Calculated properties

According to HSE06-D3//r²SCAN+rVV10, Si2H6 on unpassivated hexagonal La2O3(0001) (non-dissociative adsorption, θ = 0.83 nm⁻²) (remark: not checked against measurements; at best metastable, as a reacted form is lower in r2SCAN+rVV10) has an adsorption energy (negative if bound) of -1.07 eV. At the LAK with a full core hole on r²SCAN geometries level, an O atom (neighbours Zn at 1.93 Å (which has 4 O), Zn at 2.09 Å (4 O), In at 2.18 Å (4 O), In at 2.23 Å (6 O); 3.15 Å from the defect) at an O vacancy (charge 0; the missing O was bonded to 2 In and 1 Ga; nearest metals In at 1.7 Å, In at 1.8 Å, Ga at 2.4 Å, Ga at 3.5 Å and In at 3.7 Å) in a-InGaZnO4 model prepared by cooling at 270 K/ps (remark: such values missed their lab check; a learned potential made the glass; includes a lasting rearrangement of the glass) shows a shift of the onset of the O K-edge absorption (relative to the same atom without the defect) of -0.05 eV and a shift of the centroid of the O K-edge absorption (relative to the same atom without the defect) of 0.29 eV. According to HISS, In on Si's site near the interface of pseudomorphic Si0.75Ge0.25 on Si(001) (3.4 Å into the Si0.75Ge0.25 from interface 1) (remark: one site in one model; the same calculation in HSE06 missed its lab check) has a transition level above valence band of Si0.75Ge0.25 (0/-1) of 0.02 eV. At the DD-RSH-CAM level, Bi on Al's site in MgAl2O4 spinel [Fd-3m] (remark: a charge may not be stable) shows a zero phonon line (electron capture at charge +1) of 5.09 eV, a relaxation energy (electron capture at charge +1) of 1.34 eV, a mean phonon energy (electron capture at charge +1) of 84 meV, a lower bound on the Huang Rhys factor (electron capture at charge +1) of 16.0, a classical barrier to nonradiative capture (electron capture at charge +1) of 2.62 eV and an emission peak if radiative (electron capture at charge +1) of 3.75 eV. At the DFT-r2SCAN level, an Y substitutional on Hf adjacent to a C substitutional on O (Y_Hf–C_O) in HfO2 (hafnium oxide) [Pca21, #29] (charge 0, at a 4-fold site of O, C1 symmetry, local vibrational mode: the only one, mainly a stretch of O-C) (remark: its lab check passed, but had no case like this) shows an isotope shift of the harmonic wavenumber (¹³C in place of ¹²C at the defect's C) of -21.1 cm-1 and an isotope shift of the harmonic wavenumber (¹⁸O in place of ¹⁶O at an O 1.46 Å from the defect's C) of -18.0 cm-1. At the RPBE//rev-vdW-DF2 level, Ti(N(CH3)2)3Cp adsorbed on Si-terminated C54-TiSi2(111) precovered with 17.6 Ti per nm² (1.82 nm² cell) (remark: the same calculation in rev-vdW-DF2 missed its lab check on clean surfaces; it binds differently on the clean surface) shows a change in adsorption energy from the clean surface (positive if weaker) of -1.43 eV. According to r²SCAN on HSE06 geometries, a Ti substitutional on Al adjacent to a Ca substitutional on Al (Ti_Al–Ca_Al) in wurtzite aluminum nitride (charge +1, spin 1/2, about C1 symmetry, nucleus: N with 3 Al at 1.90 to 1.94 Å and 1 Ca at 2.21 Å, with the most spin) (remark: in a test radical the isotropic part was over 25% off the all-electron value) has an isotropic ¹⁴N hyperfine coupling a of 42.3 MHz and an axial ¹⁴N hyperfine coupling b (A∥ = a + 2b) of 33.4 MHz. At the LAK on r²SCAN geometries level, an O atom (bonded to 3 In; 2.77 Å from the defect) at an O vacancy (charge +2; the missing O was bonded to 3 In and 1 Zn; nearest metals In at 2.3 Å, In at 2.3 Å, In at 2.6 Å, Zn at 2.7 Å and In at 3.3 Å) in a-In-Zn-O (cation ratio In:Zn = 2:1) (remark: such values missed their lab check; a learned potential made the glass; includes a lasting rearrangement of the glass) shows a quadrupole coupling C_Q of ¹⁷O of 5.27 MHz. According to DFT-HSE06, a S substitutional on O adjacent to a S substitutional on O (S_O–S_O) in quartz (silica) [P3221, #154] (charge +1, spin 1/2, about C2 symmetry, nucleus: Si with 3 O at 1.59 to 1.60 Å and 1 S at 2.13 Å, 2.13 Å from the atom with the most spin, mean of 2 alike) (remark: the isotropic part lacks core polarization) has an isotropic ²⁹Si hyperfine coupling a of 13.5 MHz and an axial ²⁹Si hyperfine coupling b (A∥ = a + 2b) of -0.66 MHz. According to rev-vdW-DF2, a ZrSSe (S-Zr-Se from the bottom) on ZrSe2 bilayer in AbC AbC stacking (stacking listed bottom to top, anions in uppercase, layers strained to a common in-plane lattice constant) (remark: not checked against measurements) has an electrostatic potential step (vacuum above minus below) of -26.7 mV, an interlayer shear mode of rigid layers of 18.1 cm-1 and an interlayer breathing mode of rigid layers of 35.7 cm-1. According to DFT-r2SCAN, an O atom (bonded to 3 Ga at 1.87 to 1.94 Å) in Ga2O3 (amorphous) (sample 6, generated by quenching, no defect introduced) (remark: such values missed their lab check; a learned potential made the glass) has a quadrupole coupling C_Q of ¹⁷O of 6.31 MHz and a field-gradient asymmetry η of 0.00. According to ωB97M-V/SMD//B3LYP-D4, the second transition state in the aqueous cleavage of the Ge-O bond of Ge(GeH3)3-OH (a cluster model of germanium) by water (3 further explicit waters, in pure water, associative path; at this point: Ge-O breaks and 2 H transfers) has a Ge-O Wiberg bond order (bond to the leaving group) of 0.23, an intrinsic atomic orbital charge on the central Ge of 0.37 e and an intrinsic atomic orbital charge on the leaving O of -0.74 e. According to DD-r²SCAN, a vacancy on the O sublattice adjacent to a Ga substitutional on Al (V_O–Ga_Al) in α-alumina [R-3c, #167] (spin state with total moment 0 μB for defect charge +2 and 1 μB for defect charge +1, metastable form of the defect at charge +2) (remark: one charge is never the lowest (negative U); such values missed their lab check) has a relaxation energy (charge +2, from the geometry of charge +1) of 1.68 eV, a Huang Rhys factor (charge +2, from the geometry of charge +1) of 38, an effective phonon energy (charge +2, along the +2/+1 configuration coordinate) of 38 meV, a relaxation energy (charge +1, from the geometry of charge +2) of 1.65 eV, a Huang Rhys factor (charge +1, from the geometry of charge +2) of 37 and an effective phonon energy (charge +1, along the +2/+1 configuration coordinate) of 37 meV. According to DFT-r2SCAN, interstitial H close to the interface of HfO2 on the Ga-terminated (001) surface of GaAs (0.1 Å into the amorphous HfO2 from interface 2, the lower cation-terminated (001) face of GaAs against HfO2, bonded to 1 O at charge +1, bonded to 1 Ga + 1 Hf at charge -1) (remark: one site in one model; the H stays a proton, with its electrons on the stack's own atoms; the same calculation in HSE06 missed its lab check) has an effective correlation energy U (charge 0) of -0.96 eV. According to DFT-r2SCAN, an O atom (bonded to 2 Ga and 1 Zn at 1.80 to 1.95 Å) in a-Ga-Zn-O (cation ratio Ga:Zn = 5:1) (sample 7, generated by quenching, no defect introduced) (remark: such values missed their lab check; a learned potential made the glass) has a quadrupole coupling C_Q of ¹⁷O of 4.25 MHz and a field-gradient asymmetry η of 0.49. At the rev-vdW-DF2//r²SCAN+rVV10 level, the ligand transfer Cl* + CH3COOH → CH3COO* + HCl, which hands CH3COO to a top Cu atom (originally bonded to 3 Cl) on (110) CuCl surface (cell area 1.60 nm²) (remark: not checked against measurements; the ligand ends on another atom; the product has a lower form; the whole slab distorted, so it may not be the real surface) shows a reaction energy (from the separated reactants to the separated products) of 0.80 eV. At the PBE0-D3(BJ)/SMD//B3LYP-D4 level, aqueous Sc-N scission with F⁻ as the etching species (ScF2(H2O)-NHSc(OH)2(H2O) cluster for ScN) (3 extra explicit H2O, [etchant] = 1 M, incoming ligand coordinates to the metal first) (remark: this method missed its lab check; includes the metal's uptake of water; the metal may hold too few waters; forms with a further bridge, which can be much lower, were left out) shows a Gibbs energy of the reactant complex relative to the separated reactants (25 °C) of -51.0 kJ/mol, a Gibbs energy of the first transition state relative to the separated reactants (Sc-F forms, 25 °C) of -11.2 kJ/mol, a Gibbs energy of the intermediate relative to the separated reactants (with the bond whole and a new group other than water on the metal, 25 °C) of -73.0 kJ/mol, a Gibbs energy of the second transition state relative to the separated reactants (Sc-N breaks and H transfer, 25 °C) of -21.0 kJ/mol and a Gibbs energy of the product complex relative to the separated reactants (25 °C) of -135.4 kJ/mol. According to RPBE//r²SCAN+rVV10, β-Si3N4(10-10) with 4.5 NH2 and 4.5 NH per nm², after replacing 3.0 NH2 per nm² by F (cell area 1.32 nm²) has a shift of the vacuum level from the unmodified surface (against the potential deep in the slab) of 0.93 eV. At the DFT-r2SCAN level, interstitial H adjacent to a Re substitutional on W (H_i–Re_W) in 2H-tungsten diselenide [P63/mmc, #194] (2H polytype, at the measured lattice, charge 0, C2v symmetry, atom: the defect's H, with 2 W as neighbours) shows an on-site force constant (stiffest axis, with all other atoms held) of 7.39 eV/Å², an on-site force constant (middle axis, with all other atoms held) of 6.23 eV/Å², an on-site force constant (softest axis, with all other atoms held) of 2.79 eV/Å² and a harmonic zero-point energy with H less that with D of 65 meV. At the DFT (LDA) level, barium and niobium co-doped Hf0.5Zr0.5O2, monoclinic P21/c polymorph, 6.25% and 12.5% of cation sites respectively (unstressed, disorder represented by a single Hf13Zr13Nb4Ba2O64 quasirandom cell) (remark: not checked against measurements; the monoclinic phase is strongly distorted) shows a computed band gap (counting any defect levels) of 2.66 eV. At the ωB97M-V/SMD//B3LYP-D4 with no outer waters level, the aqueous conversion of [In(C2HO4)(H2O)5]²⁺ (octahedral, singlet, ligand bound by 1 carboxyl O, protonated at carboxyl O) to [In(C2HO4)(H2O)6]²⁺ (pentagonal bipyramidal, singlet, ligand bound by 1 carboxyl O, protonated at carboxyl O) (balanced by liquid water; ligand, in any protonation state: oxalate) (remark: not checked against measurements) shows a standard Gibbs energy change at 25 °C of 17.6 kJ/mol. At the rev-vdW-DF2 level, the reaction MoO2Br2* → MoOBr2* + O* on Mo(321) precovered with 7.2 CH3 per nm² (1.11 nm² cell) (remark: the barrier may be too high, as the path starts above the reactants' lowest state; the layer rearranges into a higher form than its reference, and a lower one may exist; the search may have missed a lower arrangement of the layer) shows a Mo-O distance in the transition state (breaking bond) of 2.43 Å, a magnitude of the transition state's imaginary frequency (rigid slab) of 62 cm-1, a net Bader charge on the adsorbate in the transition state of -2.34 e and a zero-point correction to the forward barrier of -0.02 eV. At the DFT-PBEsol level, calcium-doped wurtzite ZnO (25% of cation sites) ((0001) film, εxx = εyy = +2%, single SQS cell (Zn36Ca12O48), single ferroelectric domain) (remark: not checked against measurements) shows an elastic constant C11 of 165 GPa, an elastic constant C12 of 103 GPa, an elastic constant C13 of 91 GPa, an elastic constant C33 of 120 GPa and an elastic constant C44 of 39 GPa. According to HSE06-D3(BJ)//r²SCAN+rVV10 with a ωB97M-V cluster correction, the etch step (*Ge)GeH2Cl → *GeH + GeHCl(g) (GeHCl leaving) on Ge(111) surface with each topmost Ge atom bonded to one H atom (in-plane cell area of 1.25 nm²) (remark: r2SCAN+rVV10 missed its lab check on barriers; the products lie above the transition state; the saddle covers only part of the step) has an activation barrier of 1.69 eV and an overall barrier (largest rise from any state to a later one, desorption included) of 1.72 eV.